DFT results

GeNbTa [#69] was studied in r2SCAN, where its lowest zone-center optical phonon frequency (negative if imaginary) equals 75.67 1/cm.

Within PBEsol, Al7N2P5 [#160] is found to have a lowest zone-center optical phonon frequency (negative if imaginary) of 54.59 1/cm.

GeNb2SiSb2 [P-4m2] was studied in PET-OMat-S (machine-learned potential), where its lowest zone-center optical phonon frequency (negative if imaginary) equals 105.2 1/cm.

Bi2Mg2O7 [#12] was studied in HSEsol, where its lowest zone-center optical phonon frequency (negative if imaginary) equals -88.89 1/cm.

InSnTi6 [#187] was studied in HSE06, where its lowest zone-center optical phonon frequency (negative if imaginary) equals 79.24 1/cm.

Within PET-OMat-S (machine-learned potential), Ba2IrNiO6 [#225] (+3% biaxial strain in the (001) plane) is found to have a lowest zone-center optical phonon frequency (negative if imaginary) of 54.20 1/cm.

Within PBEsol, PtRb2S2 [#71] is found to have a lowest zone-center optical phonon frequency (negative if imaginary) of 59.84 1/cm.

Within PBEsol, NaLi2AgI4 [I-42m] is found to have a lowest zone-center optical phonon frequency (negative if imaginary) of 33.11 1/cm, an average electronic part of the relative permittivity of 3.511, an orientationally averaged refractive index in the long-wavelength limit of 1.874 and a linear birefringence (e-ray index minus o-ray index) of 0.029.

Within PBEsol, N2SiZn [#166] (+0.8% uniaxial strain along [0001]) is found to have a lowest zone-center optical phonon frequency (negative if imaginary) of 83.47 1/cm, a mean κ_lat (T = 300 K) of 11.81 W/(m·K), a lattice thermal conductivity perpendicular to the c axis at 300 K of 15.37 W/(m·K) and an isotopically pure lattice thermal conductivity κ_pure at 300 K, averaged over x, y and z of 12.04 W/(m·K).

Within SevenNet-0 (machine-learned potential), LaPd2 [#227] is found to have a lowest zone-center optical phonon frequency (negative if imaginary) of 31.53 1/cm.

Hg3S2Te [P63mc] was studied in r2SCAN, where its lowest zone-center optical phonon frequency (negative if imaginary) equals 10.94 1/cm.

ZnBe4SSe4 [I-4m2] was studied in PET-MAD-S 1.6 (machine-learned potential), where its lowest zone-center optical phonon frequency (negative if imaginary) equals 76.35 1/cm.

Within HSE06, hexagonal InGaO3 [P63/mmc] is found to have a lowest zone-center optical phonon frequency (negative if imaginary) of 86.84 1/cm.

half-Heusler AsCoZr (-2.4% biaxial strain in the (001) plane) was studied in PET-OMat-S (machine-learned potential), where its lowest zone-center optical phonon frequency (negative if imaginary) equals 201.8 1/cm, its mean κ_lat (T = 300 K) equals 21.34 W/(m·K), its lattice thermal conductivity perpendicular to the c axis at 300 K equals 22.03 W/(m·K), its c-axis κ_lat at 300 K equals 19.95 W/(m·K) and its isotopically pure lattice thermal conductivity κ_pure at 300 K, averaged over x, y and z equals 22.00 W/(m·K).

Cu2PbTe3 [Imm2] (on the lattice of Cu2SnTe3) was studied in PBEsol, where its lowest zone-center optical phonon frequency (negative if imaginary) equals 29.66 1/cm.

Ag2F6GaLi [#225] was studied in PBEsol, where its lowest zone-center optical phonon frequency (negative if imaginary) equals -115.2 1/cm, its average electronic part of the relative permittivity equals 2.998, its orientationally averaged refractive index in the long-wavelength limit equals 1.732 and its linear birefringence (e-ray index minus o-ray index) equals 0.000.

Within r2SCAN, LuScAu2O6 [P2/m] (on the lattice of ScGaAu2O6) is found to have a lowest zone-center optical phonon frequency (negative if imaginary) of -61.97 1/cm.

Within SevenNet-l3i5 (machine-learned potential), Ag2Br4InNa [#10] (on the lattice of K2NaInBr4) is found to have a lowest zone-center optical phonon frequency (negative if imaginary) of -63.89 1/cm.

Within PET-OMat-S (machine-learned potential), InN [P-6m2] is found to have a lowest zone-center optical phonon frequency (negative if imaginary) of 175.8 1/cm.

Rb2HgF5 [P4/mmm] (on the lattice of Cs2HgF5) was studied in PET-MAD-S 1.6 (machine-learned potential), where its lowest zone-center optical phonon frequency (negative if imaginary) equals -35.84 1/cm.

Cl3Mg3P [#221] was studied in LDA, where its lowest zone-center optical phonon frequency (negative if imaginary) equals 86.45 1/cm.

Within HSE06, CrCuSe2 [#160] (at 15 GPa) is found to have a lowest zone-center optical phonon frequency (negative if imaginary) of 96.22 1/cm.

I2O6RbTl [#6] was studied in PBEsol, where its lowest zone-center optical phonon frequency (negative if imaginary) equals 22.49 1/cm, its average electronic part of the relative permittivity equals 4.508 and its orientationally averaged refractive index in the long-wavelength limit equals 2.123.

Within r2SCAN, purple plague (Al2Au) (+1.2% biaxial strain in the (001) plane) is found to have a lowest zone-center optical phonon frequency (negative if imaginary) of 223.4 1/cm.